Calculated properties

## Zr₂TiPd₂In₃ [Amm2]
PET-OMat-S (machine-learned potential) results
bulk elastic modulus: 105 GPa